DFT results

hR24-WB3 (space group R-3m, no. 166), temperature: 600, bands: hse06, doping: 20 | Boltzmann transport with scattering in proportion to the density of states (r2SCAN's bands fitted to HSE06's, with spin-orbit coupling) | S (n-type, 10²⁰ cm⁻³, 600 K, τ ∝ 1/DOS) 10 μV/K | thermopower at p = 10²⁰ cm⁻³ and T = 600 K with a scattering rate proportional to the density of states 14 μV/K
Ta4CN4 (space group I4/m, no. 87) | r2SCAN meta-GGA | G 164 GPa | tensile modulus 413 GPa
Na4Al4Ge12Si7 (space group P-43n, no. 218) | r2SCAN meta-GGA | total magnetic moment per atom 0.0 μB/atom
Ca4ZnSi7 (space group P-6m2, no. 187) | r2SCAN meta-GGA | crystal density 2.85 g/cc | E_compound − E_competing phases 40 meV/atom | cohesive energy 3.96 eV per atom | density of states at the Fermi energy 0.42 per eV per atom